DFT results

trigonal NiGeIrO6 [No. 163]; r²SCAN+U; mean Bader charge (Ni): 1.44 e; mean Bader charge (Ge): 2.53 e; mean Bader charge (Ir): 2.24 e; mean Bader charge (O): -1.03 e
tetragonal Sn5SbSe4 [No. 87]; r²SCAN+rVV10; mean Bader charge (Sn): 0.81 e; mean Bader charge (Sb): -0.50 e; mean Bader charge (Se): -0.89 e
AcHgH2F8 [P-1]; r²SCAN; mean Bader charge (Hg): 1.64 e; mean Bader charge (Ac): 2.53 e; mean Bader charge (H): 0.76 e; mean Bader charge (F): -0.71 e
orthorhombic Fr2AmO3 [No. 36]; r²SCAN; mean Bader charge (Fr): 0.83 e; mean Bader charge (Am): 2.16 e; mean Bader charge (O): -1.27 e
cubic YMgCu4 [No. 216]; r²SCAN; mean Bader charge (Y): 1.56 e; mean Bader charge (Mg): 1.51 e; mean Bader charge (Cu): -0.77 e
monoclinic Rb3YAs2S8 [No. 4]; r²SCAN+rVV10; mean Bader charge (Rb): 0.84 e; mean Bader charge (Y): 2.05 e; mean Bader charge (As): 1.19 e; mean Bader charge (S): -0.87 e
monoclinic Rb3MoF7 [No. 8]; r²SCAN+U; mean Bader charge (Rb): 0.92 e; mean Bader charge (Mo): 2.60 e; mean Bader charge (F): -0.76 e
monoclinic ordered ScAuSn0.5Si0.5 [No. 6]; r²SCAN; mean Bader charge (Sc): 1.65 e; mean Bader charge (Au): -1.59 e; mean Bader charge (Sn): -0.05 e; mean Bader charge (Si): -0.07 e
monoclinic K3Ca2BiO6 [No. 12]; r²SCAN; mean Bader charge (K): 0.82 e; mean Bader charge (Ca): 1.56 e; mean Bader charge (Bi): 2.45 e; mean Bader charge (O): -1.34 e
hexagonal YMg6Zr [No. 187]; r²SCAN; mean Bader charge (Y): 0.91 e; mean Bader charge (Mg): 0.54 e; mean Bader charge (Zr): -4.08 e
tetragonal Ni12In3Sb [No. 123]; r²SCAN; mean Bader charge (Ni): -0.16 e; mean Bader charge (In): 0.54 e; mean Bader charge (Sb): 0.35 e
hexagonal LaIr3Pd2 [No. 191]; r²SCAN; mean Bader charge (La): 1.73 e; mean Bader charge (Ir): -0.41 e; mean Bader charge (Pd): -0.25 e
tetragonal Mg2Ru2Ga [No. 127]; r²SCAN; mean Bader charge (Mg): 1.56 e; mean Bader charge (Ru): -1.50 e; mean Bader charge (Ga): -0.12 e
tetragonal La2ScAs2 [No. 127]; r²SCAN+rVV10; mean Bader charge (La): 1.34 e; mean Bader charge (Sc): 0.86 e; mean Bader charge (As): -1.77 e
triclinic Na2AuInCl6 [No. 1]; r²SCAN+rVV10; mean Bader charge (Na): 0.89 e; mean Bader charge (Au): 0.36 e; mean Bader charge (In): 1.73 e; mean Bader charge (Cl): -0.64 e
RbNaReH9 [Pnma]; r²SCAN; mean Bader charge (Rb): 0.84 e; mean Bader charge (Na): 0.88 e; mean Bader charge (Re): 1.22 e; mean Bader charge (H): -0.33 e
YFe4In [F-43m]; r²SCAN; mean Bader charge (Y): 1.52 e; mean Bader charge (Fe): -0.33 e; mean Bader charge (In): -0.19 e
ZnScCrO4 [Imma]; r²SCAN+U; mean Bader charge (Zn): 1.34 e; mean Bader charge (Sc): 2.07 e; mean Bader charge (Cr): 1.84 e; mean Bader charge (O): -1.31 e
monoclinic CsNbS6 [No. 9]; r²SCAN+rVV10; mean Bader charge (Cs): 0.84 e; mean Bader charge (Nb): 1.90 e; mean Bader charge (S): -0.46 e
tetragonal Sr2NiPdN [No. 123]; r²SCAN; mean Bader charge (Sr): 1.36 e; mean Bader charge (Ni): 0.06 e; mean Bader charge (Pd): -1.32 e; mean Bader charge (N): -1.47 e
monoclinic Ca2AgZnN [No. 11]; r²SCAN; mean Bader charge (Ca): 1.37 e; mean Bader charge (Ag): -1.02 e; mean Bader charge (Zn): 0.13 e; mean Bader charge (N): -1.86 e
orthorhombic GaSnI2Cl [No. 63]; r²SCAN+rVV10; mean Bader charge (Ga): 0.66 e; mean Bader charge (Sn): 1.10 e; mean Bader charge (I): -0.52 e; mean Bader charge (Cl): -0.71 e
α-sodium disulfide; r²SCAN; mean Bader charge (Na): 0.86 e; mean Bader charge (S): -0.86 e
rhombohedral ordered BaAu3Sn0.5Si0.5 [No. 166]; r²SCAN; mean Bader charge (Ba): 1.40 e; mean Bader charge (Au): -0.74 e; mean Bader charge (Sn): 0.41 e; mean Bader charge (Si): 1.25 e
rhombohedral Na6CoBr6Cl2 [No. 166]; r²SCAN+U+rVV10; mean Bader charge (Na): 0.87 e; mean Bader charge (Co): 1.16 e; mean Bader charge (Br): -0.77 e; mean Bader charge (Cl): -0.89 e
tetragonal Sr2Cu3AgSb4 [No. 115]; r²SCAN; mean Bader charge (Sr): 1.43 e; mean Bader charge (Cu): -0.12 e; mean Bader charge (Ag): -0.23 e; mean Bader charge (Sb): -0.57 e
hexagonal ZrTi3In3 [No. 176]; r²SCAN; mean Bader charge (Zr): 0.97 e; mean Bader charge (Ti): 0.58 e; mean Bader charge (In): -0.91 e
orthorhombic LaLuNi2Si4 [No. 38]; r²SCAN; mean Bader charge (La): 1.44 e; mean Bader charge (Lu): 1.69 e; mean Bader charge (Ni): -0.90 e; mean Bader charge (Si): -0.33 e
Ru5Ir7 [Cm]; r²SCAN; mean Bader charge (Ru): 0.24 e; mean Bader charge (Ir): -0.17 e
triclinic Y5Rh3 [No. 2]; r²SCAN; mean Bader charge (Y): 1.42 e; mean Bader charge (Rh): -2.36 e
hexagonal Zr5GaSi3 [No. 193]; r²SCAN; mean Bader charge (Zr): 1.23 e; mean Bader charge (Ga): -1.02 e; mean Bader charge (Si): -1.71 e
orthorhombic Sr2Pb2CuFeO6 [No. 30]; r²SCAN+U; mean Bader charge (Sr): 1.61 e; mean Bader charge (Pb): 1.16 e; mean Bader charge (Cu): 0.54 e; mean Bader charge (Fe): 1.88 e; mean Bader charge (O): -1.32 e